First-principles data

ωB97M-V/SMD//B3LYP-D4 with no outer waters run on aqueous [OsO4(OH)]⁻, trigonal bipyramidal, singlet finished: HOMO energy = -9.968 eV, LUMO eigenvalue (state may have diffuse character) = -1.489 eV, ΔE_solv (continuum model) = -256.0 kJ mol⁻¹, dipole moment (origin at the center of mass) = 3.24 D